Calculated properties

[r2SCAN] Ho3N2Se in P63/mmc: volume = 16.9 Å³ per atom
[r2SCAN+rVV10] TlTeSe2 in P-1, (1-11) surface plane: surface energy = 0.26 J/m²
[PBEsol] Sc4PtAl in F-43m, compare: mixture: band gap in PBEsol = 0.00 eV
[r2SCAN] Y4RuIn3 in Im-3m: root-mean-square Fermi velocity = 3.16 10⁵ m/s, plasma frequency along a = 2.94 eV, plasma frequency along b = 2.94 eV, plasma frequency along c = 2.94 eV
[r2SCAN] SrPd2Ga2 in P4/nmm, (101) surface plane: work function = 2.87 eV
[r2SCANh] CdZn2S3 in Cc: electronic permittivity = 5.22, lowest optical vibration at Γ = 56 cm⁻¹, highest vibration at Γ, with the longitudinal shift = 341 cm⁻¹
[r2SCAN] SrCuScTe3 in Pnma: electronic permittivity by r2SCAN = 9.66
[r2SCAN+rVV10] Mg2HgTe3 in Imm2, temperature: 300: lattice thermal conductivity along c at 300 K by the Boltzmann equation in r2SCAN = 1.58 W/(m K)
[r2SCAN] HgIn4Te3 in P2/c, (121) surface: work function = 4.31 eV
[Boltzmann equation in r2SCAN] ZnAlON in Pmn21, temperature: 300: mean lattice thermal conductivity at 300 K by the Boltzmann equation in r2SCAN = 35.39 W/(m K), lattice thermal conductivity in r2SCAN at 300 K in the worst direction = 26.7 W/(m K), ratio of the best direction's lattice thermal conductivity to the worst's at 300 K by the Boltzmann equation in r2SCAN = 1.62, mean width of the phonons, as a share of their frequency, at 300 K by the Boltzmann equation in r2SCAN = 0.72 %, share of the lattice thermal conductivity that is tunnelling between modes at 300 K by the Boltzmann equation in r2SCAN = 0.38 %
[r2SCAN] Nb2CH in P3m1, (10-12) surface plane: surface energy = 2.26 J/m²
[r2SCAN] YCuAs2 in P4/nmm, (101) surface plane: work function = 4.54 eV
[r2SCAN+U] Ba2LaCu2NbO8 in Ima2, temperature: 300: share of the heat-carrying phonons' scattering that is by four-phonon collisions at 300 K by the Boltzmann equation in r2SCAN+U = 7.3 %, free path beyond which half of the heat is carried at 300 K by the Boltzmann equation in r2SCAN+U = 8.8 nm
[Boltzmann equation in r2SCAN+U, with Ca's mass set to 300] CaV4O9 in P4/n, temperature: 300, grain: 50, mass of: Ca, mass: 300.0: mean width of the phonons, as a share of their frequency, at 300 K by the Boltzmann equation in r2SCAN+U, with one element's mass changed = 1.33 %, share of the lattice thermal conductivity that is tunnelling between modes at 300 K by the Boltzmann equation in r2SCAN+U, with one element's mass changed = 7.31 %, share of the heat-carrying phonons' scattering that is by four-phonon collisions at 300 K by the Boltzmann equation in r2SCAN+U, with one element's mass changed = 5.8 %, free path beyond which half of the heat is carried at 300 K by the Boltzmann equation in r2SCAN+U, with one element's mass changed = 64.2 nm
[r2SCAN+U with independent particles and r2SCAN+U's gap, at long wavelengths] LuVO3 in Pnma: long-wave birefringence by independent particles = 0.140, long-wave refractive index by independent particles = 2.38
[HSE06] BaLu2O4 in Pnma: calculated least direct gap = 4.70 eV, calculated band gap with spin-orbit coupling = 4.68 eV
[r2SCAN+rVV10] NiAs-type scandium monotelluride, (20-21) surface plane: surface energy = 0.91 J/m²
[r2SCAN+U] Ta2VO6 in P42/mnm: shear modulus = 93 GPa, Young's modulus = 243 GPa
[r2SCAN+rVV10] Ca2LaAgF8 in I4/mmm (remark: without LO-TO splitting): top optical phonon = 426 cm⁻¹
[r2SCAN] CuGaTeS in Cc: density = 5.38 g/cm³, energy above competing phases = 40 meV/atom, cohesive energy = 3.48 eV/atom
[PBEsol] Ni2TiAl in Fm-3m: phonon-limited resistivity at 300 K along the best direction = 42.09 μΩ cm, ratio of the highest to the lowest resistivity by direction = 1.00, phonon-limited resistivity at 77 K by Ziman's formula = 7.66 μΩ cm, rise of the phonon-limited resistivity with temperature at 300 K = 0.354 % per K, Drude lifetime of the electrons at 300 K = 6.4 fs, plasma energy in PBEsol = 4.25 eV
[ensemble Monte Carlo (on r2SCAN's valleys corrected by HSE06)] Hg2GeSe4 in I-4: mean velocity of electrons over their first 50 nm at 20 kV/cm = 1.25 10⁷ cm/s, drift velocity of electrons at 20 kV/cm = 1.391 10⁷ cm/s
[r2SCAN] Cu2CdSiTeS3 in Cm: net moment = 0.00 μB per atom
[r2SCAN] Li3Ir2In3 in R3m: width of the hyperbolic range of photon energy = 0.00 eV, chroma C* = 9, lightness L* = 82, redness a* = 0.00, yellowness b* = 9, least plasma energy over polarisations = 4.04 eV